DFT results

## aqueous [Cd(H2O2)(OH)2(H2O)2], distorted square pyramidal, singlet, ligand bound by 1 OH, protonated at O and coordinated O; ligand, in any protonation state: peroxide
ωB97M-V/SMD//B3LYP-D4 with no outer waters results
Wiberg bond order from Cd to the ligand's OH: 0.04
WBI_min(Cd–OH): 0.24
maximum Cd–OH Wiberg bond index: 0.29
Cd–OH2 Wiberg bond index: 0.07